Simulation summary

crystal	space group	method	ν_VRH	polycrystalline longitudinal elastic wave velocity v_l [km/s]	isotropic aggregate V_S [km/s]	Debye characteristic temperature from elastic data [K]
V₃NiN	Pm3̄m, No. 221	DFT-r2SCAN	0.334	7.504	3.744	555.6